Computed values

* the reaction N2H4* + Cl* → NH2NH* + HCl* on Rh(211): RPBE//rev-vdW-DF2 (remark: freeing the products takes more than this barrier; a reactant or product has no intact minimum) activation energy relative to the separately adsorbed reactants 1.44 eV
* low quartz (silicon(IV) oxide), yttrium substituting for silicon, charge +1, spin 1, about C1 symmetry, nucleus: Si with 4 O at 1.59 to 1.67 Å, 3.94 Å from the atom with the most spin: PBEsol on HSE06 geometries (remark: a lower, rearranged state exists) net spin within the atom's Voronoi cell -0.005 electrons
* gallium monoarsenide (GaAs), gold at an interstitial site, with the pure elements as reservoirs: r2SCAN with HSE06 band edges (remark: a lower state may be missing; not checked against measurements) formation energy ΔE_f with the Fermi level at the center of the bandgap 2.58 eV, defect charge state q (E_F at midgap) 1 e
* low-density a-InGaZnO4 (ρ = 4.75 g/cm³), H atom (neighbours Zn at 1.68 Å (which has 3 O), Ga at 1.95 Å (4 O); nearest O at 2.62 and 2.69 Å) at interstitial H (charge 0; as H on metal; nearest metals Zn at 1.7 Å, Ga at 2.0 Å, Zn at 3.3 Å, Zn at 3.7 Å and In at 3.7 Å): HSE06 on r2SCAN geometries (remark: a learned potential made the glass; the structure isn't a minimum in HSE06; this form is never the stable one in HSE06) isotropic hyperfine constant A_iso of ¹H 604 MHz, principal ¹H hyperfine coupling constant of least magnitude 602 MHz, ¹H hyperfine coupling tensor principal component (intermediate in magnitude) 604 MHz, largest-magnitude eigenvalue of the ¹H hyperfine matrix 607 MHz
* Mo (Im-3m), in tension along [221], other stresses relaxed: r²SCAN (remark: past the first instability in r2SCAN) true axial stress σ_t under 22.5% tensile strain 33.4 GPa, true axial stress σ_t under 25% tensile strain 34.2 GPa, true axial stress σ_t under 27.5% tensile strain 33.2 GPa
* gas-phase reaction Ru(Me-amd)2 → Ru(Me-amd) + Me-amd, Me-amd: N,N'-dimethylacetamidinato: ωB97M-V//PBE0-D3(BJ) (remark: not checked against measurements; a ground state's spin is unsure) reaction enthalpy for bond cleavage at 298 K 428.2 kJ mol⁻¹, ΔG_r at 298 K and 1 bar 367 kJ mol⁻¹, ΔG_r at 500 K and 1 bar 324 kJ mol⁻¹, ΔG_r at 700 K and 1 bar 280 kJ mol⁻¹
* model native oxide of Cu: Cu2O(100), bridging OH coverage 5.6 per nm², reaction C6H11* + H2 → C6H12 + H* at a full inhibitor layer of 3-hexyne (bound by hexyne + H* → C6H11*; 2.8 per nm²), 1.43 nm² cell: r2SCAN+rVV10 length of the new H-O bond in the product 0.96 Å
* gas-phase reaction MoO2Cl2(py) → MoO2Cl2 + pyridine, py: pyridine: a collision-limit estimate on ωB97M-V//PBE0-D3(BJ) (remark: not checked against measurements) log10(k∞,max/s⁻¹) at 200 °C 10.4, log10(k∞,max/s⁻¹) at 300 °C 11.8, log10(k∞,max/s⁻¹) at 400 °C 12.8